{"compound": "Ac3Zn8", "space_group": "Immm", "method": "DFT-r2SCAN", "modulus of rigidity (G) [GPa]": 19, "E [GPa]": 51}
{"compound": "magnesium scandium oxide MgSc2O4", "space_group": "#227", "method": "DFT-r2SCAN", "high-frequency dielectric constant": 3.71, "lowest optical phonon frequency at Γ [1/cm]": 132, "highest zone-centre vibrational frequency including the LO shift [1/cm]": 702}
{"compound": "ordered Mg0.8Hg0.2S", "space_group": "#12", "method": "DFT-HSE06", "calculated Eg^dir [eV]": 3.46}
{"compound": "stannite BeCu2S4Sn", "method": "DFT-r2SCAN", "lattice contribution to the thermal conductivity at 300 K, maximized over direction (Boltzmann equation, r2SCAN functional) [W m-1 K-1]": 7.24, "mean κ_lat at 300 K with no phonon–isotope scattering (r2SCAN phonon BTE) [W m-1 K-1]": 7.21, "τ_4ph⁻¹/τ_tot⁻¹ for heat-carrying modes (r2SCAN-BTE, T = 300 K) [%]": 12.9, "phonon mean-free-path at a normalised accumulated thermal conductivity of 0.5 at 300 K (Peierls–Boltzmann equation, r²SCAN) [nm]": 124.6, "lattice thermal conductivity along the a axis at 300 K from the Boltzmann transport equation with r2SCAN [W m-1 K-1]": 7.24, "component of the lattice thermal conductivity tensor along b at 300 K (DFT-r2SCAN, BTE) [W m-1 K-1]": 7.24}
{"compound": "barium iron tungsten oxide Ba3Fe2WO9", "space_group": "#194", "method": "r2SCAN+U", "highest magnetic moment on any atom [Bohr magnetons]": 3.94, "magnetisation μ0M [T]": 0.00, "energy of the lowest non-ferromagnetic order relative to the ferromagnetic state [meV per magnetic atom]": -10}
{"compound": "sodium lanthanum telluride NaLa3Te4", "space_group": "#139", "method": "r2SCAN+rVV10", "cell volume per atom [Å3/atom]": 34}
{"compound": "wurtzite-derived N3PZn2", "method": "DFT-r2SCAN", "incompressibility [GPa]": 195}
{"compound": "CsY3Cu2Te6", "space_group": "C2/m", "method": "DFT-r2SCAN", "ΔEf [eV atom⁻¹]": -1.3}
{"compound": "magnesium beryllium tin phosphide MgBeSn2P4", "space_group": "#82", "system": "temperature: 900, carriers: electrons, doping: 19", "method": "DFT-r2SCAN", "Fröhlich scattering fraction for electrons in the impurity-free crystal at 900 K [%]": 88, "inverse electron lifetime due to polar phonons in the impurity-free crystal at 900 K [per ps]": 82.9, "AMSET n-type conductivity at 900 K for n = 10¹⁹ cm⁻³ [S/cm]": 43, "electron deformation potential [eV]": 1.7, "ε∞ used in AMSET": 9.2}
{"compound": "B2O6SrZr", "space_group": "#148", "system": "temperature: 300", "method": "DFT-HSE06", "lattice thermal conductivity along the most conductive direction at 300 K from the Boltzmann transport equation with HSE06 [W m-1 K-1]": 5.28, "HSE06-BTE average κ_lat at 300 K with no isotope scattering [W m-1 K-1]": 4.75, "Γ_4ph/Γ_total of heat-carrying modes (300 K, BTE, HSE06) [%]": 8.5, "mean free path above which phonons carry half of the heat at 300 K (Boltzmann transport, HSE06) [nm]": 19.2, "κL along a at 300 K (HSE06, BTE) [W m-1 K-1]": 5.28, "HSE06 phonon thermal conductivity in the b direction at 300 K from Boltzmann transport theory [W m-1 K-1]": 5.28}
{"compound": "LaRuSi3", "space_group": "I4mm", "system": "gap: HSE06, wavelength: 365, period: 100, width: 30, height: 150", "method": "Meep, on PBEsol", "wire-grid extinction ratio (ER) at λ = 365 nm [dB]": 29.6, "wire-grid polarizer transmittance at 365 nm [%]": 65}
{"compound": "α-O3SiSr", "method": "DFT-r2SCAN", "lattice contribution to the thermal conductivity at 300 K, maximized over direction (Boltzmann equation, r2SCAN functional) [W m-1 K-1]": 3.70}